Calculated properties

Within revPBE+D3(BJ), Cd2SSe (P-4m2) is found to have an elastic constant C33 of 62.79 GPa, an elastic constant C44 of 19.09 GPa, a Poisson's ratio (Hill average) of 0.389, a longitudinal speed of sound in a polycrystal of 3.699 km/s, a transverse speed of sound in a polycrystal of 1.576 km/s and an elastic Debye temperature of 177.2 K.